DFT (PBEsol) gives ordered Cd₀.₆Hg₀.₄Se₀.₄S₀.₆ [Imm2] a Cd₃Hg₂Se₅–Cd₃Hg₂S₅ mixing energy (Imm2 endmembers as reference) of 8.203 meV atom⁻¹.